Simulation summary

Hᵢ in trigonal NTa₂ [P-31m, no. 162] (another low site, H next to 6 Ta and 2 N, 2.14 Å from the nearest ideal Ta site) was studied in DFT-r2SCAN, where its vibrational energy ħω of H in the fixed host (lowest of three modes) equals 65 meV, its vibrational energy ħω of H in the fixed host (middle of three modes) equals 66 meV and its vibrational energy ħω of H in the fixed host (highest of three modes) equals 142 meV.
Within LAK on r2SCAN geometries, an In atom (neighbours O at 2.04, 2.13, 2.19, 2.20 and 2.24 Å; nearest metal Ga at 3.13 Å; 2.39 Å from the defect) at an O vacancy (charge +1; the missing O was bonded to 1 In, 1 Ga and 2 Zn; nearest metals Ga at 1.9 Å, Zn at 2.3 Å, In at 2.4 Å, Zn at 2.4 Å and In at 3.6 Å) in InGaZnO₄ in the amorphous phase (remark: not checked against measurements; a learned potential made the glass; it may ionize in a larger cell; the isotropic part lacks core polarization; this form is never the stable one in HSE06) is found to have an isotropic ¹¹⁵In hyperfine coupling of 119 MHz, a principal ¹¹⁵In hyperfine value (smallest in size) of 113 MHz, a principal ¹¹⁵In hyperfine value (middle in size) of 114 MHz and a principal ¹¹⁵In hyperfine value (largest in size) of 132 MHz.